We ran r2SCAN+rVV10 on the band of the bend of OH bonded to Ga and In (the highest in wavenumber of 3 such; one mode per cell) at the reacting site after the step O-H* + AlMe3 → O-AlMe2* + CH4 on a-InGaZnO4 surface at a coverage of 6.9 OH/nm² (1.2 nm² surface cell) (remark: such values missed their lab check in r2SCAN+rVV10; one small patch, and a learned potential made the glass; the product may have lower forms) and found that its harmonic normal-mode frequency is 1034 cm-1 and its harmonic frequency of the deuterated isotopologue (D replacing H) is 766 cm-1.
When the band of the twist of SiH2 bonded to Cl and Ge (one mode per cell) at the reacting site after the step SiH3Cl(g) → SiH2Cl* + H* (at neighbouring atoms of two dimers in one row (bare Si and bare Ge)) on clean, 2×1-reconstructed (001) face of silicon (2.4 nm² surface cell) is calculated with rev-vdW-DF2 (remark: the product may have lower forms), the harmonic normal-mode frequency is 645 cm-1.
When the band of the Ge-H stretch of GeH bonded to three Ge (4 modes per cell) at the reacting site before the step S-H* + HfCl4 → S-HfCl3* + HCl on SH/H-terminated Ge(100)-(2×1) (one of each per dimer, all SH on the same side of the dimer row) (1.3 nm² surface cell) is calculated with r2SCAN+rVV10, the intensity-weighted mean harmonic frequency is 2072 cm-1, the anharmonic vibrational frequency in the Morse approximation is 1991 cm-1 and the harmonic frequency of the deuterated isotopologue (D replacing H) is 1475 cm-1.
We ran DFT-PBEsol on the band of the skeletal bend at N bonded to two C and Ru (mixed with the skeletal bend at Ru bonded to N and 9 Ru; one mode per cell) at the reacting site after the step SiH3(NiPr2) → SiH3* + NiPr2* on bare Ru(0001) (1.0 nm² cell) (remark: such values missed their lab check in r2SCAN+rVV10; the product may have lower forms) and found that its harmonic normal-mode frequency is 530 cm-1.